Calculated properties

Formula, Symmetry, Method, Result, observed
C14H17NO3, No. 2, r²SCAN+rVV10 shifted to the HSE06 gap, refractive index in the long-wavelength limit 1.79; high-frequency dielectric constant 3.19; n at 589 nm 1.87; optical birefringence (λ → ∞) 0.463; birefringence at a wavelength of 589 nm 0.605; Abbe number V_d 10, -
LiBa3TcO6, No. 15, r²SCAN shifted to the HSE06 gap, refractive index in the long-wavelength limit 2.26; high-frequency dielectric constant 5.09; optical birefringence (λ → ∞) 0.230; birefringence at a wavelength of 589 nm 1.679; threshold energy for direct absorption of 1 per micrometer 1.66 eV; calculated energy difference ΔE (absorption onset minus band gap) 0.20 eV, -
La2WTe6O18, No. 158, r²SCAN+rVV10 shifted to the HSE06 gap, refractive index in the long-wavelength limit 2.15; high-frequency dielectric constant 4.64; n at 589 nm 2.23; optical birefringence (λ → ∞) 0.072; birefringence at a wavelength of 589 nm 0.087; Abbe number V_d 22, -
Tl2UTe2O8, No. 2, r²SCAN shifted to the HSE06 gap, refractive index in the long-wavelength limit 2.04; high-frequency dielectric constant 4.17; n at 589 nm 2.11; optical birefringence (λ → ∞) 0.107; birefringence at a wavelength of 589 nm 0.141; Abbe number V_d 21, -
BaAgZr2F11, No. 88, r²SCAN shifted to the HSE06 gap, refractive index in the long-wavelength limit 1.60; high-frequency dielectric constant 2.55; n at 589 nm 1.61; optical birefringence (λ → ∞) 0.021; birefringence at a wavelength of 589 nm 0.022; Abbe number V_d 75, -
zinc metasilicate ilmenite, -, r²SCAN shifted to the HSE06 gap, refractive index in the long-wavelength limit 1.82; high-frequency dielectric constant 3.29; n at 589 nm 1.83; optical birefringence (λ → ∞) 0.020; birefringence at a wavelength of 589 nm 0.022; Abbe number V_d 71, ZnSiO3 (amorphous): refractive index 1.65 (at 589 nm)
Cs2Ag2MnCl6, C2/m, r²SCAN+U+rVV10 shifted to the HSE06 gap, refractive index in the long-wavelength limit 1.80; high-frequency dielectric constant 3.25; n at 589 nm 1.84; optical birefringence (λ → ∞) 0.055; birefringence at a wavelength of 589 nm 0.059; Abbe number V_d 28, -
KBe2InF8, No. 12, r²SCAN shifted to the HSE06 gap, refractive index in the long-wavelength limit 1.36; high-frequency dielectric constant 1.86; n at 589 nm 1.37; optical birefringence (λ → ∞) 0.010; birefringence at a wavelength of 589 nm 0.011; Abbe number V_d 100, -
NaPaBrCl4, C2/m, r²SCAN+rVV10 shifted to the HSE06 gap, refractive index in the long-wavelength limit 1.66; high-frequency dielectric constant 2.75; n at 589 nm 1.68; optical birefringence (λ → ∞) 0.039; birefringence at a wavelength of 589 nm 0.043; Abbe number V_d 38, -
SiSb, C2/m, r²SCAN+rVV10 shifted to the HSE06 gap, refractive index in the long-wavelength limit 3.58; high-frequency dielectric constant 12.8; n at 589 nm 4.34; optical birefringence (λ → ∞) 0.124; birefringence at a wavelength of 589 nm 0.308; threshold energy for direct absorption of 1 per micrometer 1.40 eV, -
KLiCeBr5, C2/c, r²SCAN+U shifted to the HSE06 gap, refractive index in the long-wavelength limit 1.61; high-frequency dielectric constant 2.61; n at 589 nm 1.63; optical birefringence (λ → ∞) 0.021; birefringence at a wavelength of 589 nm 0.022; Abbe number V_d 48, -
NaAsO3NH3, No. 173, r²SCAN shifted to the HSE06 gap, refractive index in the long-wavelength limit 1.63; high-frequency dielectric constant 2.65; n at 589 nm 1.64; optical birefringence (λ → ∞) 0.072; birefringence at a wavelength of 589 nm 0.075; Abbe number V_d 55, -
LaHfSbO6, No. 163, r²SCAN shifted to the HSE06 gap, refractive index in the long-wavelength limit 1.90; high-frequency dielectric constant 3.62; n at 589 nm 1.93; optical birefringence (λ → ∞) 0.060; birefringence at a wavelength of 589 nm 0.064; Abbe number V_d 45, -
NaFeF3, Pnma, r²SCAN+U shifted to the HSE06 gap, refractive index in the long-wavelength limit 1.47; high-frequency dielectric constant 2.17; n at 589 nm 1.48; optical birefringence (λ → ∞) 0.003; birefringence at a wavelength of 589 nm 0.003; Abbe number V_d 63, -
tantalum tetrachloride (TaCl4), No. 12, r²SCAN+rVV10 shifted to the HSE06 gap, refractive index in the long-wavelength limit 2.15; high-frequency dielectric constant 4.64; n at 589 nm 2.28; optical birefringence (λ → ∞) 0.326; birefringence at a wavelength of 589 nm 0.445; threshold energy for direct absorption of 1 per micrometer 2.87 eV, -
W2(PO4)3, No. 14, r²SCAN+U shifted to the HSE06 gap, refractive index in the long-wavelength limit 1.91; high-frequency dielectric constant 3.63; n at 589 nm 1.96; optical birefringence (λ → ∞) 0.068; birefringence at a wavelength of 589 nm 0.079; threshold energy for direct absorption of 1 per micrometer 1.45 eV, -
CsK2AuO2, No. 62, r²SCAN shifted to the HSE06 gap, refractive index in the long-wavelength limit 1.88; high-frequency dielectric constant 3.54; n at 589 nm 1.95; optical birefringence (λ → ∞) 0.120; birefringence at a wavelength of 589 nm 0.147; Abbe number V_d 18, -
KBS3, No. 14, r²SCAN shifted to the HSE06 gap, refractive index in the long-wavelength limit 2.02; high-frequency dielectric constant 4.10; n at 589 nm 2.09; optical birefringence (λ → ∞) 0.267; birefringence at a wavelength of 589 nm 0.309; Abbe number V_d 22, -
Fr2MoBr6, No. 225, r²SCAN+U+rVV10 shifted to the HSE06 gap, refractive index in the long-wavelength limit 2.08; high-frequency dielectric constant 4.34; n at 589 nm 2.00; threshold energy for direct absorption of 1 per micrometer 1.48 eV; calculated energy difference ΔE (absorption onset minus band gap) 0.20 eV; threshold energy for direct absorption of 10 per micrometer 3.69 eV, -
TlGeAsO6, No. 149, r²SCAN shifted to the HSE06 gap, refractive index in the long-wavelength limit 2.07; high-frequency dielectric constant 4.29; n at 589 nm 2.15; optical birefringence (λ → ∞) 0.017; birefringence at a wavelength of 589 nm 0.040; threshold energy for direct absorption of 1 per micrometer 2.73 eV, -
Sr2HgF6, No. 71, r²SCAN shifted to the HSE06 gap, refractive index in the long-wavelength limit 1.56; high-frequency dielectric constant 2.42; n at 589 nm 1.57; optical birefringence (λ → ∞) 0.004; birefringence at a wavelength of 589 nm 0.005; Abbe number V_d 58, -
Rb3MgBr5, No. 140, r²SCAN+rVV10 shifted to the HSE06 gap, refractive index in the long-wavelength limit 1.68; high-frequency dielectric constant 2.82; n at 589 nm 1.70; optical birefringence (λ → ∞) 0.002; birefringence at a wavelength of 589 nm 0.002; Abbe number V_d 38, -
Be2Am2GeO7, No. 113, r²SCAN shifted to the HSE06 gap, refractive index in the long-wavelength limit 1.93; high-frequency dielectric constant 3.72; n at 589 nm 1.99; optical birefringence (λ → ∞) 0.094; birefringence at a wavelength of 589 nm 0.127; Abbe number V_d 16, -
YAuOS, No. 17, r²SCAN shifted to the HSE06 gap, refractive index in the long-wavelength limit 2.32; high-frequency dielectric constant 5.37; n at 589 nm 2.44; optical birefringence (λ → ∞) 0.051; birefringence at a wavelength of 589 nm 0.027; Abbe number V_d 14, -
Ra2NpPuO6, No. 225, r²SCAN shifted to the HSE06 gap, refractive index in the long-wavelength limit 2.05; high-frequency dielectric constant 4.22; n at 589 nm 2.12; threshold energy for direct absorption of 1 per micrometer 2.86 eV; calculated energy difference ΔE (absorption onset minus band gap) 0.11 eV; threshold energy for direct absorption of 10 per micrometer 3.33 eV, -
ordered Rb1.5Li0.5CrO4, No. 164, r²SCAN shifted to the HSE06 gap, refractive index in the long-wavelength limit 1.87; high-frequency dielectric constant 3.51; n at 589 nm 1.93; optical birefringence (λ → ∞) 0.026; birefringence at a wavelength of 589 nm 0.028; Abbe number V_d 20, -
CsK2BiCl6, C2/c, r²SCAN shifted to the HSE06 gap + SOC, refractive index in the long-wavelength limit 1.82; high-frequency dielectric constant 3.33; n at 589 nm 1.89; optical birefringence (λ → ∞) 0.023; birefringence at a wavelength of 589 nm 0.027; Abbe number V_d 17, -
Tl3VSe4, No. 217, r²SCAN+rVV10 shifted to the HSE06 gap, refractive index in the long-wavelength limit 2.96; high-frequency dielectric constant 8.76; n at 589 nm 3.52; threshold energy for direct absorption of 1 per micrometer 2.30 eV; calculated energy difference ΔE (absorption onset minus band gap) 0.00 eV; threshold energy for direct absorption of 10 per micrometer 2.65 eV, -
ordered Sr0.5Ca0.5CrO4, No. 119, r²SCAN shifted to the HSE06 gap, refractive index in the long-wavelength limit 2.01; high-frequency dielectric constant 4.04; n at 589 nm 2.09; optical birefringence (λ → ∞) 0.108; birefringence at a wavelength of 589 nm 0.118; Abbe number V_d 17, -
NaFeCl14, No. 1, r²SCAN+rVV10 shifted to the HSE06 gap, refractive index in the long-wavelength limit 2.18; high-frequency dielectric constant 4.74; n at 589 nm 2.60; optical birefringence (λ → ∞) 0.284; birefringence at a wavelength of 589 nm 0.557; threshold energy for direct absorption of 1 per micrometer 1.69 eV, -
Sr2YNi2GaO7, No. 46, r²SCAN+U shifted to the HSE06 gap, refractive index in the long-wavelength limit 1.94; high-frequency dielectric constant 3.78; n at 589 nm 1.99; optical birefringence (λ → ∞) 0.013; birefringence at a wavelength of 589 nm 0.019; Abbe number V_d 27, -
LiBa3Pu2O9, No. 8, r²SCAN shifted to the HSE06 gap, refractive index in the long-wavelength limit 2.10; high-frequency dielectric constant 4.40; n at 589 nm 2.17; optical birefringence (λ → ∞) 0.047; birefringence at a wavelength of 589 nm 0.051; threshold energy for direct absorption of 1 per micrometer 2.76 eV, -